Calculations on W3Sn (space group Pm-3n, cubic) with r2SCAN meta-GGA yield a B0 of 261 GPa.
With EAM (force field), we obtain for Fe3Co3Pt2 (space group Fmmm, orthorhombic) a B0 of 178 GPa.